Computed values

freestanding (-101)-oriented monoclinic ZrO₂ (P21/c) thin film with a thickness of 8 cation layers, 2×1 in-plane supercell, unpassivated by r2SCAN+rVV10 (remark: the same calculation in HSE06 missed its lab check; the k-mesh can miss a band edge) -> depth of the bulk valence band maximum below the average of the two surface vacuum levels 6.68 eV
TiN(100) (clean surface), inhibitor layer of butanoic acid (bound by nPrCOOH → C4H7O2* + ½ H2), A = 1.78 nm², θ = 0.6 molecules nm⁻² by r2SCAN+rVV10 (remark: its electronic state is in doubt) -> electron work function 2.82 eV
gas-phase dissociation SiMe3(NHSiMe3)⁺ → SiMe2(NHSiMe3) + CH3⁺ by ωB97M-V//ωB97X-D3(BJ) (remark: not checked against measurements) -> 0 K dissociation energy 5.48 eV
(Y, Nb):ZrO₂, antipolar orthorhombic Pbca, Y/(all cations) = 6.25%, Nb/(all cations) = 6.25%, Zr₂₈Y₂Nb₂O₆₄ SQS supercell, one configuration, matched to the polar phase's (001) plane at 0% biaxial strain, own lowest-energy orientation by HSE06 on r2SCAN+rVV10 geometries (remark: not checked against measurements) -> HOMO energy relative to the polar Pca2_1 film, anion-aligned -0.13 eV, conduction-band offset relative to the polar Pca21 film (anion-aligned) -0.10 eV